Calculated properties

* lanthanum oxybromide (LaOBr) (P4/nmm): r2SCAN+rVV10 formation enthalpy -3.33 eV/atom